rhombohedral Al2Zn7Sr3 (space group R-3m); r²SCAN; g(EF): 0.39 per eV per atom
C12H14N4 (space group P-1); HSE06; calculated bandgap: 3.20 eV